crystal, space group, case, theory, ionisation energy [eV]
HfTiS2Se2, No. 6, "isolated sheet, 2-layer stack", r2SCAN+D3(BJ), 5.79